Calculated properties

When the (101) surface of scheelite-type LuVO4 (I41/a) (13.5 Å film) is calculated with DFT-PBEsol, the electron affinity is 3.38 eV.